{"formula": "the reaction Mo((CH3)3CN)2(N(CH3)2)2* → Mo((CH3)3CN)2(CH3NCH2)(N(CH3)2)* + H* on Mo(321) precovered with 7.8 O per nm²", "case": "1.67 nm² cell", "xc": "rev-vdW-DF2", "remark": "this method missed its lab check on clean surfaces' barriers; the layer rearranges into a higher form than its reference, and a lower one may exist", "energy of the transition state relative to the gas-phase reactant [eV]": -1.81}
{"formula": "loss of one F atom from adsorbed IrF₆ to the Ir(111) surface, leaving IrF₅* and F*, at a boron precoverage of 21.3 atoms per nm²", "case": "surface cell area 1.03 nm²", "xc": "RPBE//rev-vdW-DF2", "remark": "the surface itself rearranges; the search may have missed a lower arrangement of the layer", "energy of the transition state relative to the gas-phase reactant [eV]": -3.78}